Task: estimate the rev-vdW-DF2 result for the I adatom on PF₃-precovered, Si-terminated Mo₃Si(110) (3.7 PF₃ per nm²) (slab cell with a surface area of 1.35 nm²).
Answer: net Bader charge on the adsorbate -0.30 e, work function change on adsorption 0.00 eV and highest harmonic wavenumber of the adsorbate 107 cm-1

Task: estimate the r2SCAN+rVV10 result for pyrrole adsorbed on bare monoclinic ZrO2(-111) (adsorbed as the whole molecule, 0.75 per square nanometre).
Answer: net Bader charge on the adsorbate 0.06 e and vacuum level shift on adsorption -0.29 eV

Task: estimate the rev-vdW-DF2 result for Al(N(CH3)2)3 adsorbed on Al-terminated RuAl(100) precovered with 16.1 O per nm² (1.61 nm² cell) (remark: the surface itself rearranges; the layer rearranges into a lower form than its reference; may include a further rebuilding of the surface).
Answer: net Bader charge on the adsorbate 0.07 e, work function change on adsorption -0.96 eV and highest harmonic wavenumber of the adsorbate 3056 cm-1

Task: estimate the rev-vdW-DF2 result for H₂O adsorbed on Ru(0001) precovered with 2.9 tmm per nm² (1.02 nm² cell, tmm: trimethylenemethane).
Answer: net Bader charge on the adsorbate 0.00 e, work function change on adsorption -0.37 eV and highest harmonic wavenumber of the adsorbate 3764 cm-1

Task: estimate the r2SCAN+rVV10 result for InMe3 adsorbed on 4H-SiC(000-1), with one H on each top C atom (coverage 1.02 per nm², intact).
Answer: net Bader charge on the adsorbate 0.00 e and vacuum level shift on adsorption 0.09 eV

Q: What does r2SCAN+rVV10 give for ZrCl₄ on clean tetragonal SrTiO₃(001) with an outermost TiO₂ layer (adsorbed as the whole molecule, 0.83 per square nanometre) (remark: the real surface's reconstruction is left out)?
A: The net Bader charge on the adsorbate is -0.06 e and the vacuum level shift on adsorption is 1.24 eV.

Q: What does rev-vdW-DF2 give for Ti(cyclo[CCHCHCHCH])Cl3 adsorbed on Si/Ti-terminated C54-TiSi2(131) (axes a < b < c) (remark: an adsorbate's ring lies on the surface, and has nearly left its metal; close to its periodic image, so may depend on the cell's size; some starts fell apart, so it may be short-lived)?
A: The net Bader charge on the adsorbate is -1.56 e, the work function change on adsorption (one adsorbate per 1.11 nm²) is 0.38 eV and the highest harmonic wavenumber of the adsorbate is 3154 cm-1.

Q: What does rev-vdW-DF2 give for Hf(HCl)(NH2)CpCl adsorbed on Hf/N-terminated HfN(100) (remark: some starts fell apart, so it may be short-lived)?
A: The net Bader charge on the adsorbate is -1.73 e, the work function change on adsorption (one adsorbate per 1.03 nm²) is -0.06 eV and the highest harmonic wavenumber of the adsorbate is 3415 cm-1.

Q: What does r2SCAN+rVV10 give for octafluorocyclobutane adsorbed on bare Ta(110) (adsorbed as the whole molecule, 0.81 per square nanometre)?
A: The net Bader charge on the adsorbate is -0.12 e and the work function change on adsorption is -0.22 eV.

Task: estimate the rev-vdW-DF2 result for CHCCHCC on the Al/Co-terminated (110) surface of CoAl at an initial O coverage of 4.4 atoms nm⁻² (slab cell with a surface area of 0.91 nm²) (remark: the layer rearranges into a lower form than its reference).
Answer: net Bader charge on the adsorbate -2.08 e, work function change on adsorption -0.42 eV and highest harmonic wavenumber of the adsorbate 3042 cm-1

Q: What does rev-vdW-DF2 give for Al(C2H5)3 adsorbed on Al-terminated γ-TiAl(110) precovered with 17.5 Al per nm² (slab cell with a surface area of 1.37 nm²)?
A: The net Bader charge on the adsorbate is -0.31 e, the work function change on adsorption is -0.24 eV and the highest harmonic wavenumber of the adsorbate is 3015 cm-1.

Q: What does r2SCAN+rVV10 give for the WF₆ molecule adsorbed on the bare (001) facet of W₂N in the tetragonal β-Mo₂N structure (adsorbed as the whole molecule, 0.68 per square nanometre) (remark: partly dissociated, with a bond stretched by over 18%; the surface is metastable, as it has a lower form)?
A: The net Bader charge on the adsorbate is -1.52 e and the work function change on adsorption is 0.94 eV.

Q: What does rev-vdW-DF2 give for CCF3 adsorbed on Ir(111) precovered with 5.8 O per nm² (1.03 nm² cell)?
A: The net Bader charge on the adsorbate is -0.43 e, the work function change on adsorption is 0.27 eV and the highest harmonic wavenumber of the adsorbate is 1181 cm-1.

Q: What does rev-vdW-DF2 give for Rh(hfac)(CO) on the Rh(100) surface (hfac: hexafluoroacetylacetonate)?
A: The net Bader charge on the adsorbate is -1.08 e, the work function change on adsorption (one adsorbate per 1.82 nm²) is 0.28 eV and the highest harmonic wavenumber of the adsorbate is 3079 cm-1.

Q: What does rev-vdW-DF2 give for CH₃ adsorbed on aluminum-terminated Al₃Ti(110) after deposition of 17.1 at./nm² of aluminum (slab cell with a surface area of 1.4 nm²)?
A: The net Bader charge on the adsorbate is -0.70 e, the work function change on adsorption is 0.04 eV and the highest harmonic wavenumber of the adsorbate is 3010 cm-1.

Task: estimate the r2SCAN+rVV10 result for AsH₃ on an initially clean (10-10) surface of AlN (adsorbed as the whole molecule, 1.08 per square nanometre) (remark: at best metastable, as a reacted form is lower in r2SCAN+rVV10).
Answer: net Bader charge on the adsorbate -0.02 e and vacuum level shift on adsorption -0.65 eV

Q: What does r2SCAN+rVV10 give for GaEt3 adsorbed on bare rutile TiO2(110) (adsorbed as the whole molecule, 0.87 per square nanometre) (remark: at best metastable, as a reacted form is lower in r2SCAN+rVV10)?
A: The net Bader charge on the adsorbate is 0.06 e and the vacuum level shift on adsorption is -0.13 eV.

Q: What does r2SCAN+rVV10 give for Ta(NtBu)(NEt2)3 adsorbed on bare β-Si3N4(0001) (adsorbed as the whole molecule, 0.67 per square nanometre) (remark: the surface is metastable, as it has a lower form)?
A: The net Bader charge on the adsorbate is -0.07 e and the vacuum level shift on adsorption is -1.80 eV.

Task: estimate the r2SCAN+rVV10 result for OH adsorbed on α-cristobalite SiO2(101) with 4.9 Si-H per nm² (coverage 0.61 per nm², intact) (remark: at best metastable, as a reacted form is lower in r2SCAN+rVV10).
Answer: net Bader charge on the adsorbate -0.03 e, vacuum level shift on adsorption 0.17 eV and magnitude of the adsorbate's Hirshfeld spin moment 0.96 μB

Q: What does rev-vdW-DF2 give for Al(CH3)3 adsorbed on Al/Sc-terminated Al3Sc(111) precovered with 2.5 (MeCp) per nm² (slab cell with a surface area of 2.03 nm²) (remark: the surface itself rearranges; may include a further rebuilding of the surface)?
A: The net Bader charge on the adsorbate is -0.02 e, the work function change on adsorption is 0.33 eV and the highest harmonic wavenumber of the adsorbate is 3002 cm-1.

Q: What does rev-vdW-DF2 give for atomic I adsorbed on Si-terminated tetragonal WSi2(112) precovered with 14.5 F per nm² (1.24 nm² cell) (remark: the surface itself rearranges; the layer rearranges into a higher form than its reference, and a lower one may exist; an adsorbed state may be short-lived; the layer has a lower arrangement that the search missed; may include a further rebuilding of the surface)?
A: The net Bader charge on the adsorbate is -0.33 e, the work function change on adsorption is -0.21 eV and the highest harmonic wavenumber of the adsorbate is 148 cm-1.

Q: What does rev-vdW-DF2 give for HCOO adsorbed on Mo(321) precovered with 10.8 F per nm² (1.11 nm² cell)?
A: The net Bader charge on the adsorbate is -0.60 e, the work function change on adsorption is -0.16 eV and the highest harmonic wavenumber of the adsorbate is 2997 cm-1.

Q: What does rev-vdW-DF2 give for AlH(hfac) adsorbed on Al/Cu-terminated θ-CuAl2(101) (hfac: hexafluoroacetylacetonate)?
A: The net Bader charge on the adsorbate is -1.15 e, the work function change on adsorption (one adsorbate per 1.88 nm²) is 0.29 eV and the highest harmonic wavenumber of the adsorbate is 3102 cm-1.

Task: estimate the rev-vdW-DF2 result for Al(EtCp)Cl adsorbed on Al-terminated NiAl(100) (remark: an adsorbate's ring lies on the surface, and has nearly left its metal; some starts fell apart, so it may be short-lived).
Answer: net Bader charge on the adsorbate -3.15 e, work function change on adsorption (one adsorbate per 1.0 nm²) -0.10 eV and highest harmonic wavenumber of the adsorbate 2993 cm-1